DFT results

Formula, Space group, System, Functional, Remark, Result
rhombohedral Li4P2Sr, R-3m, free holes, r²SCAN + spin-orbit coupling, -, highest power factor normalised by the relaxation time at 300 K 8.8 ×10¹⁰ W/(m K² s); highest power factor normalised by the relaxation time at 600 K 22 ×10¹⁰ W/(m K² s); highest power factor normalised by the relaxation time at 900 K 38 ×10¹⁰ W/(m K² s)
tetragonal Al2Ca3O6, I4/mmm, at T = 300 K, DFT (r2SCAN), -, κ_lat (a axis) 8.4 W/m-K; lattice thermal conductivity along the b axis 8.4 W/m-K; c-axis lattice thermal conductivity 4.6 W/m-K
orthorhombic Al2F2O4Sn, Pnma, -, DFT (r2SCAN), -, phonon cut-off frequency ν_max 873 1/cm; highest Γ-point LO phonon wavenumber 873 1/cm; average phonon frequency 419 1/cm; Debye temperature θ_D from the average phonon frequency 804 K; largest gap in the vibrational density of states (VDOS) 0 1/cm; zero-point energy (ZPE) 77.9 meV atom⁻¹
monoclinic BiF7Si, P2_1, -, DFT (r2SCAN), -, phonon cut-off frequency ν_max 835 1/cm; highest Γ-point LO phonon wavenumber 834 1/cm; average phonon frequency 330 1/cm; Debye temperature θ_D from the average phonon frequency 634 K; largest gap in the vibrational density of states (VDOS) 84 1/cm; zero-point energy (ZPE) 61.4 meV atom⁻¹
AgBSe2, P-1, -, r²SCAN+rVV10, -, first-neighbor distance r(B–Se) 1.92 angstrom; first-neighbor distance r(Ag–B) 2.42 angstrom
hexagonal InNTi2, P6_3/mmc, at T = 300 K, DFT (r2SCAN), "metallic, and in good metals electrons carry most of the heat; the lattice part leaves out scattering by electrons, so may be too high", Wiedemann–Franz estimate of κ_e at T = 300 K 22 W/m-K; κ_lat (a axis) 24 W/m-K; lattice thermal conductivity along the b axis 24 W/m-K; c-axis lattice thermal conductivity 8.8 W/m-K
orthorhombic GeN5TaY2, Cmc2_1, free holes, HSE06 + spin-orbit coupling, -, thermopower S with 1e+18 carriers/cm³ at 600 K 578 uV/K; thermopower S with 1e+19 carriers/cm³ at 600 K 382 uV/K; thermopower S with 1e+20 carriers/cm³ at 600 K 201 uV/K; thermopower S with 1e+21 carriers/cm³ at 600 K 79 uV/K
ε-NTi2, P4_2/mnm, -, DFT (r2SCAN), -, r.m.s. amplitude of thermal vibration of Ti along the c-axis at T = 298 K 0.054 angstrom; Ti RMS displacement ⊥ c at 298 K 0.060 angstrom; r.m.s. amplitude of thermal vibration of N along the c-axis at T = 298 K 0.057 angstrom; N RMS displacement ⊥ c at 298 K 0.061 angstrom
tetragonal AlCrO6Pt, P4_2nm, at T = 300 K, DFT (r2SCAN), "metallic, and in good metals electrons carry most of the heat; the lattice part leaves out scattering by electrons, so may be too high", a-axis lattice thermal conductivity of a single 100 nm grain 13 W/m-K; lattice thermal conductivity along the b axis within a single 100 nm grain 13 W/m-K; lattice thermal conductivity along the c axis within a single 100 nm grain 15 W/m-K
Rb2PtTe2, Immm, -, r²SCAN + spin-orbit coupling, "The undoped crystal's own electrons and holes change the coefficient by 10 μV/K or more up to 10¹⁹ per cm³ at 900 K, and the second set's often at heavier doping and lower temperature too. Those values hang on the gap, and on giving electrons and holes the same relaxation time. r2SCAN usually makes a gap too narrow. HSE06 gives these bands a gap of 1.57 eV", thermoelectric power of the undoped crystal parallel to the a axis at 600 K -455 uV/K; thermoelectric power of the undoped crystal parallel to the a axis at 900 K -317 uV/K; intrinsic S_bb(600 K) -700 uV/K; intrinsic S_bb(900 K) -519 uV/K; intrinsic c-axis thermopower at 600 K -262 uV/K; intrinsic c-axis thermopower at 900 K -60 uV/K
monoclinic CuMnO8P2, P2_1/m, -, r²SCAN+U, without LO-TO splitting, highest phonon wavenumber at q = 0 (without LO–TO splitting) 1092 1/cm
orthorhombic B2TaTi, Amm2, -, DFT (r2SCAN), -, T_c assuming an effective Coulomb repulsion μ* of 0.10 0.19 K; T_c assuming an effective Coulomb repulsion μ* of 0.16 0.00 K
beta-F3Y, -, -, DFT (r2SCAN), -, axial thermal expansivity (1/a)(da/dT) at 300 K 0.5 ×10⁻⁶ K⁻¹; α_b (300 K) 11.8 ×10⁻⁶ K⁻¹; lattice thermal expansion coefficient (1/c)(dc/dT) at 300 K 32.0 ×10⁻⁶ K⁻¹
rhombohedral ordered ScSe0.2S0.8, R-3m, -, DFT (r2SCAN), -, linear strain along a (%) per 1% increase in volume 0.34; percent change in lattice parameter c per 1% change in volume 0.33
monoclinic CsMnGa2(PO4)3·2H2O, C2/c, at T = 300 K, r²SCAN+U, -, ω at 50% κ_ph accumulation 42 1/cm; ω at 90% κ_ph accumulation 197 1/cm
monoclinic Pt5Se4, P2_1/c, at T = 600 K, DFT (r2SCAN), "metallic, and in good metals electrons carry most of the heat; by PBEsol, their part is 33 W/(m K) at 300 K; the lattice part leaves out scattering by electrons, so may be too high", κ_lat (a axis) 4.8 W/m-K; lattice thermal conductivity along the b axis 6.1 W/m-K; c-axis lattice thermal conductivity 2.2 W/m-K
Cu2MgSiSe2S2, C2, electrons, HSE06 + spin-orbit coupling, -, highest power factor normalised by the relaxation time at 300 K 4.8 ×10¹⁰ W/(m K² s); highest power factor normalised by the relaxation time at 600 K 21 ×10¹⁰ W/(m K² s); highest power factor normalised by the relaxation time at 900 K 47 ×10¹⁰ W/(m K² s)
monoclinic CuMo2O8Sb, C2/c, -, hybrid DFT (HSE06), -, ε_∞ 6.91; index of refraction (n) 2.63; birefringence 0.308; R (below E_g) 0.201; electronic polarizability 23.2 Å³ per formula unit
monoclinic Ag3LaP2S8, C2/c, -, DFT (r2SCAN), without LO-TO splitting, highest phonon wavenumber at q = 0 (without LO–TO splitting) 566 1/cm
orthorhombic Co2Ge, Pnma, at T = 300 K, DFT (r2SCAN), -, third- to second-order force ratio F_3/F_2 in percent at classical thermal displacements 19; percentage contribution of four-phonon processes to the scattering of heat-carrying phonons 7; tunnelling contribution as a percentage of thermal conductivity 9
Rb2(H3PO4)(SeO4), Pc, electrons, r²SCAN + spin-orbit coupling, -, highest power factor normalised by the relaxation time at 300 K 3.3 ×10¹⁰ W/(m K² s); highest power factor normalised by the relaxation time at 600 K 8.8 ×10¹⁰ W/(m K² s); highest power factor normalised by the relaxation time at 900 K 14 ×10¹⁰ W/(m K² s)
orthorhombic CdCl4Na2, Pbam, electron carriers, r²SCAN + spin-orbit coupling, -, highest power factor normalised by the relaxation time at 300 K 2.7 ×10¹⁰ W/(m K² s); highest power factor normalised by the relaxation time at 600 K 7.5 ×10¹⁰ W/(m K² s); highest power factor normalised by the relaxation time at 900 K 13 ×10¹⁰ W/(m K² s)
tetragonal Ag2BeS4Sn, I-42m, -, DFT (r2SCAN), -, maximum polar-mode LO frequency ω_LO 557 1/cm
orthorhombic S3Sr2Zn, Pnma, -, DFT (r2SCAN), -, c_V(298 K) 0.416 J/(g K)
cubic LaMgPt4, F-43m, -, DFT (r2SCAN), -, rms Fermi velocity √⟨v_F²⟩ 0.59 ×10⁶ m/s; ω_log 6.1 meV; Allen–Dynes root-mean-square phonon frequency ω_2 8.6 meV; electron-phonon coupling constant λ times mean square phonon energy 39 meV²; phonon energy ħω where cumulative λ(ω) reaches λ/2 5.5 meV; energy of the highest-frequency phonon mode 28 meV
monoclinic GePdS2Se, C2/m, electron carriers, r²SCAN + spin-orbit coupling, -, thermopower S with 1e+18 carriers/cm³ at 900 K -670 uV/K; thermopower S with 1e+19 carriers/cm³ at 900 K -477 uV/K; thermopower S with 1e+20 carriers/cm³ at 900 K -287 uV/K; thermopower S with 1e+21 carriers/cm³ at 900 K -134 uV/K
orthorhombic Ca3O7Zr2, Cmcm, electron carriers, HSE06 + spin-orbit coupling, -, thermopower S with 1e+18 carriers/cm³ at 900 K -626 uV/K; thermopower S with 1e+19 carriers/cm³ at 900 K -428 uV/K; thermopower S with 1e+20 carriers/cm³ at 900 K -236 uV/K; thermopower S with 1e+21 carriers/cm³ at 900 K -81 uV/K
monoclinic AgLa3O6, P2/m, free holes, r²SCAN + spin-orbit coupling, "The undoped crystal's own electrons and holes change the coefficient by 10 μV/K or more up to 10¹⁸ per cm³ at 900 K, and the second set's often at heavier doping and lower temperature too. Those values hang on the gap, and on giving electrons and holes the same relaxation time. r2SCAN usually makes a gap too narrow. HSE06 gives these bands a gap of 2.47 eV", thermopower S with 1e+18 carriers/cm³ at 300 K 637 uV/K; thermopower S with 1e+19 carriers/cm³ at 300 K 439 uV/K; thermopower S with 1e+20 carriers/cm³ at 300 K 250 uV/K; thermopower S with 1e+21 carriers/cm³ at 300 K 111 uV/K
monoclinic IrO6Sr3, P2_1/c, -, hybrid DFT (HSE06), -, ε_∞ 4.59; index of refraction (n) 2.14; birefringence 0.048; R (below E_g) 0.132; electronic polarizability 19.1 Å³ per formula unit
monoclinic Gd2O3, -, -, DFT (r2SCAN), -, Gd root mean square displacement (1D RMSD) at 0 K 0.031 angstrom; O root mean square displacement (1D RMSD) at 0 K 0.058 angstrom
B1 PbS, -, electron carriers, r²SCAN + spin-orbit coupling, "The undoped crystal's own electrons and holes change the coefficient by 10 μV/K or more up to 10¹⁸ per cm³ at 300 K, up to 10¹⁹ at 600 K and up to 10¹⁹ at 900 K, and the second set's often at heavier doping and lower temperature too. Those values hang on the gap, and on giving electrons and holes the same relaxation time. r2SCAN usually makes a gap too narrow. HSE06 gives these bands a gap of 0.29 eV", maximum S²σ/τ at 300 K for abs(S) ≥ 100 μV/K 4.1 ×10¹⁰ W/(m K² s); maximum S²σ/τ at 600 K for abs(S) ≥ 100 μV/K 16 ×10¹⁰ W/(m K² s); maximum S²σ/τ at 900 K for abs(S) ≥ 100 μV/K 41 ×10¹⁰ W/(m K² s)
orthorhombic Ca2O4Zr, Pbam, electron carriers, HSE06 + spin-orbit coupling, -, thermopower S with 1e+18 carriers/cm³ at 600 K -613 uV/K; thermopower S with 1e+19 carriers/cm³ at 600 K -416 uV/K; thermopower S with 1e+20 carriers/cm³ at 600 K -228 uV/K; thermopower S with 1e+21 carriers/cm³ at 600 K -88 uV/K